First-principles data

formula; space group; case; functional; isotropic ¹⁴N hyperfine coupling a [MHz]; axial ¹⁴N hyperfine coupling b (A∥ = a + 2b) [MHz]; quadrupole coupling eQVzz/h of ¹⁴N [MHz]; net spin on the atom (in its Voronoi cell) [electrons]
wurtzite aluminum nitride; P63mc; osmium-for-aluminum substitution (OsAl), charge 0, spin 1/2, about Cs symmetry, nucleus: N with 3 Al at 1.85 to 1.88 Å and 1 Os at 2.04 Å, 2.04 Å from the atom with the most spin, mean of 2 alike; PBEsol on HSE06 geometries; 3.47; 4.37; 1.96; 0.089